Computed values

Formula; Symmetry; Functional; Result
MnFe2Ge3; Cmmm, #65; r2SCAN meta-GGA; lowest zone-center optical phonon frequency (negative if imaginary) 126.0 cm^-1
ordered Cd0.4Hg0.4Zn0.2S; R3m, #160; LAK; calculated minimum direct band gap 0.857 eV